First-principles data

the gas-phase ion-pair formation e⁻ + MoCl(CO)2 → Mo(CO)2⁺ + Cl⁻ + e⁻ by CCSD(T)//ωB97X-D3(BJ) (remark: not checked against measurements; a ground state's spin is unsure) -> thermochemical reaction threshold ΔE(0 K) 7.58 eV